Simulation summary

Crystal & System & Method & Proportion of the vibrational mode's kinetic energy localised on one carbon atom 1.57 Å from the defect's carbon & Fraction of the mode's kinetic energy on one C atom 1.58 Å from the defect C (larger fraction of 2 such atoms) & Modal KE fraction (nearby C, maximum of 3 values) & Fraction of the mode's kinetic energy on a nearby C atom (2nd largest contribution among 3 such atoms) & Fractional contribution to the mode kinetic energy from the lesser contributor of 2 carbon atoms 1.58 Å from the defect's carbon & Normalised kinetic energy distribution (KED) weight of the C atom contributing 3rd most to the mode out of 3 nearby \\
\hline
4H-SiC & nearest-neighbor C_{Si}–O_{C} pair, 4H polytype, charge +1, Cs symmetry, local vibrational mode: the 3rd highest of 3, mostly of atoms other than the defect's C and O, in a phonon gap & r2SCAN meta-GGA & 0.20 & 0.12 & 0.10 & 0.10 & 0.07 & 0.03 \\